compound & space group & case & method & remark & result \\
\hline
ordered In0.5Al0.5P & #115 & tin-on-aluminum substitution & HSE & a lower state may be missing; a charge may not be stable; this method missed its lab check on levels & ZPL position for hole capture by a center of charge 0 2.08 eV; relaxation energy for hole capture in charge state 0 0.35 eV; average vibrational quantum for hole capture by a center of charge 0 36 meV; Huang–Rhys factor (lower bound) for hole capture in the 0 charge state 9.7; classical activation energy for non-radiative capture of a hole by the defect with charge 0 2.18 eV; vertical emission energy for radiative hole capture by the 0 state 1.73 eV \\
magnesia & - & technetium-on-magnesium substitution, charge +2, spin 3/2, about Oh symmetry, nucleus: Tc with 6 O at 2.02 Å, part of the defect and with the most spin & DD-PBE0 on HSE06 geometries & not checked against measurements & CQ(⁹⁹Tc) 0.00 MHz \\
amorphous In-Ga-Zn oxide (In:Ga:Zn = 2:1:3) & - & In atom (bonded to 5 O at 2.07 to 2.26 Å), defect-free, quenched sample 7 & HSE06 on r2SCAN geometries & such values missed their lab check, which had only other elements; a learned potential made the glass & indium-115 quadrupolar coupling C_Q 183 MHz \\
amorphous Ga-Zn-O with Ga:Zn = 1:2 & - & Zn atom (bonded to 4 O; 2.96 Å from the defect) at an O vacancy holding one H (charge -1; as H on metal; the missing O was bonded to 1 Ga and 3 Zn; nearest metals Zn at 1.3 Å, Ga at 1.7 Å, Zn at 2.0 Å, Zn at 2.1 Å and Zn at 3.2 Å) & LAK on r2SCAN geometries & such values missed their lab check; a learned potential made the glass; it may ionize in a larger cell; metals trap two of the electrons, and in HSE06 such forms are almost never as stable as charge +1 & electric quadrupole interaction constant C_Q(⁶⁷Zn) -25.7 MHz \\
homogeneous gas-phase protolytic reaction between TaH2(CH3)Cl2 and H2 producing TaH3Cl2 and CH4 & - & - & ωB97M-V//ωB97X-D3(BJ) & - & Eckart tunneling correction factor for the highest transition state at 100 °C 2; Eckart tunneling correction factor for the highest transition state at 200 °C 1.5; Eckart tunneling correction factor for the highest transition state at 300 °C 1.3; Eckart tunneling correction factor for the highest transition state at 400 °C 1.2 \\
tetragonal P4mm KNbO3(001) slab between two TiN(001) contacts held at the same potential & - & 17 cation planes thick, ending in KO, rock-salt TiN strained to fit the film, started as one domain, polarity named as it started & HSE06 band edges on the r2SCAN+rVV10 line-up & this method missed its lab check; the electrode is strained by up to 6.0%; the film split into two opposed domains, so its polarization and field are only means; carriers spilled into the film in r2SCAN+rVV10, so barriers and fields reflect a pinned band edge, not the interface; rough, as the potential in the film isn't linear & conduction-band offset from the electrode Fermi level (P away from the interface) -0.26 eV; electron injection barrier at the electrode to which the polarization points -0.24 eV; hole Schottky barrier height with polarization pointing away from the interface 3.14 eV; Schottky barrier for holes ΦBp (P toward the contact) 3.12 eV \\
amorphous mixed oxide of indium, gallium and zinc in the atomic proportions 3:2:1 & - & O atom (bonded to 2 In, 1 Ga and 1 Zn; 3.56 Å from the defect) at interstitial H (charge +1; as a hydroxyl; nearest metals In at 2.5 Å, In at 2.5 Å, In at 2.6 Å, In at 3.1 Å and Ga at 3.3 Å) & HSE06 on r2SCAN geometries & such values missed their lab check; a learned potential made the glass; the sign means little, as η is near 1 & NQCC C_Q for ¹⁷O 2.14 MHz \\
HfO2 in the monoclinic P21/c phase with cation-site fractions of 6.25% Y and 6.25% Gd and a compensating O-site vacancy fraction of 3.12% & - & cell and ions relaxed to zero stress, single Hf28Y2Gd2O62 SQS cell & HSE06 on r2SCAN+rVV10 geometries & not checked against measurements; 4f levels left out & calculated VBM–CBM gap (counting any defect levels) 5.30 eV \\
4H-silicon carbide & - & fluorine interstitial neighboring a scandium-on-silicon substitution, ground-state configuration in each charge state & r²SCAN & not checked against measurements & transition level ε(+/0) measured from the VBM 0.20 eV; shift per unit pressure of the (+1/0) defect level measured from the valence band edge, ET − EV 6 meV/GPa; d(EC − ET)/dp, +1/0 level -4 meV/GPa \\
GaN(10-10), with one NH2 on each top Ga and one H on each top N & - & etch step *Ga + *NH + HF(g) + H2O(g) → *Ga-F + *NH-H + H2O(g) (HF splitting its H-F bond over Ga and NH, with H2O as the proton's relay), 0.99 nm² cell & HSE06-D3(BJ)//r2SCAN+rVV10 & - & lowest unoccupied energy level of the slab relative to vacuum after the reaction step and removal of any gaseous product -2.53 eV \\
amorphous mixed oxide of indium, gallium and zinc in the atomic proportions 2:1:1 & - & O atom (bonded to 1 In and 2 Zn; 2.63 Å from the defect) at an O vacancy (charge 0; the missing O was bonded to 3 In and 1 Zn; nearest metals Zn at 1.5 Å, In at 2.1 Å, In at 2.1 Å, In at 2.6 Å and In at 3.5 Å) & r²SCAN & such values missed their lab check; a learned potential made the glass; it may ionize in a larger cell & NQCC C_Q for ¹⁷O 3.40 MHz; ηQ 0.32 \\
amorphous In-Ga-O with In:Ga = 1:2 & - & Ga atom (bonded to 4 O; 2.48 Å from the defect) at interstitial H (charge +1; as a hydroxyl; nearest metals Ga at 2.4 Å, Ga at 2.5 Å, In at 2.6 Å, Ga at 2.9 Å and In at 3.3 Å) & r²SCAN & such values missed their lab check; a learned potential made the glass; includes a lasting rearrangement of the glass & ⁷¹Ga C_Q 24.3 MHz; ηQ 0.50 \\
aqueous conversion of [Pb(HPO4)(H2O)4] (roughly square pyramidal, singlet, ligand bound by 1 phosphoryl O, protonated at phosphoryl O) to [Pb(HPO4)(H2O)3] (pyramidal, with the ion at the apex, singlet, ligand bound by 1 phosphoryl O, protonated at phosphoryl O) & - & balanced by liquid water; ligand, in any protonation state: phosphate & PBE0-D3(BJ)/SMD//B3LYP-D4 with no outer waters & not checked against measurements & standard-state Gibbs free energy change (25 °C) -11.7 kJ/mol \\
HNMe2 adsorbed on α-cristobalite SiO2(101) with 4.9 Cl per nm² & - & intact molecule, surface coverage 0.61 nm^-2 & rev-vdW-DF2//r2SCAN+rVV10 & not checked against measurements & binding energy to the surface (negative if bound) -0.29 eV \\
the gas-phase protolysis In(OH)Cl2 + H2O → In(OH)2Cl + HCl & - & - & collision-limit rate theory on PW6B95-D3(BJ)//ωB97X-D3(BJ) & the same calculation in ωB97M-V missed its lab check on rates; no saddle was found, and the real rate may be far lower & upper bound on log10(k∞/cm³ molecule⁻¹ s⁻¹) at 100 °C -21.4; upper bound on log10(k∞/cm³ molecule⁻¹ s⁻¹) at 200 °C -18.9; upper bound on log10(k∞/cm³ molecule⁻¹ s⁻¹) at 300 °C -17.2; upper bound on log10(k∞/cm³ molecule⁻¹ s⁻¹) at 400 °C -16.0 \\
aqueous cleavage of the Zn-O bond of Zn(OH)(H2O)2-OZn(OH)(H2O)2 (a cluster model of an oxide of In, Ga, Zn or Sn, such as IGZO or ITO) by NH2OH (by its O) & - & 3 additional explicit water molecules, 1 M etchant, pathway in which the metal first binds the incoming group & ωB97M-V/SMD//B3LYP-D4 & this method missed its lab check; the metal has fewer neighbors than in many solids, so may react far more easily than its film; the metal may hold too few waters; ωB97M-V's barriers on metals are below measured ones; forms with a further bridge, which can be much lower, were left out & gas-phase electronic contribution to ΔG‡ at 25 °C 8.7 kJ/mol; solvation contribution to the Gibbs free energy of activation (implicit solvent, 25 °C) 25.2 kJ/mol; zero-point vibrational energy (ZPVE) contribution to the Gibbs energy of activation at 25 °C -0.6 kJ/mol; thermal correction to ΔH‡ at 25 °C (ZPE not included) -3.3 kJ/mol; −TΔS‡ at 25 °C 6.2 kJ/mol \\
rhombohedral lanthanum aluminum oxide & - & strontium-on-lanthanum substitution neighboring a magnesium-on-aluminum substitution, ground-state configuration in each charge state & HSE & rough, as the host's stress is far from linear; the pair may not be bound; it may have changed its form; not checked against measurements & strain-induced shift in formation energy under -2% in-plane biaxial strain on (001), q = -2, EF = E_VBM 226 meV \\
F/AlN(0001) at θ = 0.75 F per surface Al & - & C atom (in C2H6In; bonded to 3 H and In) of reacted InMe3 (split into C2H6In (on Al and F) and CH3 (on Al)), at a coverage of 1.00/nm² & r2SCAN ΔSCF on r2SCAN+rVV10 geometries & its lab check passed, but had no case like this; the slab has an unscreened polarization field; the slab's own field lowers the top's lines by roughly 0.55 eV against the substrate's; other products may be lower & C 1s core-level binding energy (CLBE, from the surface's pre-adsorption vacuum level, aligned to one measured peak) 290.11 eV \\
amorphous In-Ga-Zn oxide (In:Ga:Zn = 1:4:1) & - & Zn atom (bonded to 4 O; 3.79 Å from the defect) at an O vacancy holding two H (charge 0; as two H on metals; the missing O was bonded to 1 In, 1 Ga and 2 Zn; nearest metals Zn at 1.9 Å, Zn at 2.0 Å, In at 2.2 Å, Ga at 2.3 Å and Ga at 3.6 Å) & r²SCAN & such values missed their lab check; a learned potential made the glass; includes a lasting rearrangement of the glass & electric quadrupole interaction constant C_Q(⁶⁷Zn) 15.1 MHz; ηQ 0.67 \\
gaseous BMe2(OCH2CF3) & - & name: dimethyl(2,2,2-trifluoroethoxy)borane & CCSD(T)//ωB97X-D3(BJ) & not checked against measurements & vertical ionisation energy (VIE) 11.02 eV; adiabatic ionization energy 10.06 eV \\
reaction Ta((CH3)3CN)(HN(CH3)2)(NH)* → Ta((CH3)3CN)(NH)* + HN(CH3)2* on N-terminated ε-TaN(10-11) & - & - & r2SCAN+rVV10//rev-vdW-DF2 & the same calculation in rev-vdW-DF2 missed its lab check; the saddle is mainly another motion than the bond's breaking & energy barrier for the surface reaction from the adsorbed initial state 1.51 eV \\
reaction Rh(MeCp)(chd)* → Rh(MeCp)* + chd* on Rh(211) precovered with 1.7 (MeCp) per nm² & - & 1.78 nm² cell, chd: 1,3-cyclohexadiene & harmonic transition-state theory on r2SCAN+rVV10//rev-vdW-DF2 & the same calculation in rev-vdW-DF2 missed its lab check on clean surfaces' barriers; the layer has a lower arrangement that the search missed; DFT didn't follow the whole path; the slab's lower magnetic state isn't used; may be too fast, as any rise to the separated fragments isn't counted & common logarithm of the reaction probability per surface collision from the gas phase at 300 °C, layer blocking not included 0.0 \\
reaction AlH(CH3)2* → Al(CH3)2* + H* on Al-terminated RuAl(100) precovered with 6.5 CH3 per nm² & - & lateral cell area: 1.07 nm² & harmonic transition-state theory on RPBE//rev-vdW-DF2 & the barrier may be too high, as the path starts above the reactants' lowest state; the layer rearranges into a higher form than its reference, and a lower one may exist; the reactant is unbound in this method, so this means little & 200 °C forward rate constant, log10(k/s⁻¹) -2.7; 300 °C forward rate constant, log10(k/s⁻¹) 0.2; 400 °C forward rate constant, log10(k/s⁻¹) 2.2 \\
amorphous In-Zn-O with In:Zn = 1:5 & - & O atom (bonded to 2 In and 2 Zn; 2.87 Å from the defect) at an O vacancy holding two H (charge 0; as two H on metals; the missing O was bonded to 2 In and 2 Zn; nearest metals Zn at 2.1 Å, Zn at 2.1 Å, In at 2.2 Å, In at 2.8 Å and Zn at 3.2 Å) & HSE06 on r2SCAN geometries & such values missed their lab check; a learned potential made the glass & NQCC C_Q for ¹⁷O 2.76 MHz \\